hexagonal BSb (space group P63mc) by HSE => calculated energy band gap 1.4 eV
PtHg (space group P4/mmm), (100) surface by r²SCAN => workfunction 4.4 eV
orthorhombic FeMn2Ge3 (space group Cmmm) by r²SCAN => formation energy -0.1 eV per atom
orthorhombic TaHfBC (space group Cmcm) by r²SCAN => shear modulus of elasticity 178 GPa, E 437 GPa
rhombohedral AgCsTe (10-11) surface (space group R-3) by r2SCAN+rVV10 => surface energy σ 0.2 J/m²
Rh4In3Al (space group P2/m) by r²SCAN => shear modulus of elasticity 72 GPa, E 190 GPa
trigonal PdGeTeO6 (space group P312) by HSE => calculated direct gap Eg^dir 3.45 eV
triclinic CrSiTeO8 (space group P-1) by HSE => calculated direct gap Eg^dir 4.02 eV, calculated band gap including spin-orbit coupling 3.93 eV
monoclinic ZrGe7O16 (space group C2) by GGA-PBEsol => formation energy -1.8 eV per atom
tetragonal AlNaTe2 (101) surface (space group I-42d), against: water by band alignment in G0W0 (on r2SCAN's bands) (remark: from the mean of two faces 0.4 eV apart; about 0.4 eV less on a face of like energy) => quasiparticle ionisation energy (IE) from G_0W_0 6.68 eV, electron affinity χ at the G_0W_0 level 2.92 eV, depth of the G₀W₀ valence band maximum below the water oxidation level at pH 7 1.43 eV
monoclinic GdCu11BO16P3 (space group Cm) by r²SCAN (remark: the magnetic order is undecided) => magnetic moment per atom 0.2 Bohr magnetons per atom
ZnMoTeO6 (space group P21212) by r²SCAN => formation energy -1.7 eV per atom
orthorhombic MgSiN2 by DD-RSH-CAM => calculated excess of the smallest direct bandgap over the fundamental bandgap at the DD-RSH-CAM level 0.47 eV
Ta3Ir2PtAl2Sb (space group P-4m2) by r²SCAN => magnetic moment per atom 0.0 Bohr magnetons per atom
tetragonal Zn2CuNi12Ta (space group I4/mmm) by r²SCAN => max. atomic moment 0.41 Bohr magnetons, μ_0M_s 0.27 T, absolute value of the spin polarization at EF 60 %, energy gain of the FM state over the most stable alternative spin configuration 27 meV per magnetic atom
rhombohedral SnFe3Ge (01-12) surface (space group R-3m) by r²SCAN => workfunction 4.6 eV
monoclinic InMg8Ag15Ge8Se32 (space group P2) by HSEsol => calculated energy band gap 0.9 eV
orthorhombic VIrO4 (010) surface (space group Cmmm) by r²SCAN => workfunction 6.3 eV
ilmenite-type MnNiO3 (space group R-3) by HSE => cell volume per atom 9 A^3/atom
orthorhombic UTh3C4 (space group Cmmm) by GGA-PBEsol => incompressibility 147 GPa
CrMoO6 (space group P-1) by r2SCAN+rVV10 => shear modulus of elasticity 37 GPa, E 89 GPa
orthorhombic Co7Fe3 (space group Cmmm) by r²SCAN => shear modulus of elasticity 112 GPa, E 283 GPa
ThHfZrN4 (space group Cmc21) by r²SCAN => incompressibility 217 GPa
hexagonal Pt4LaB (space group P6/mmm) by r²SCAN => incompressibility 191 GPa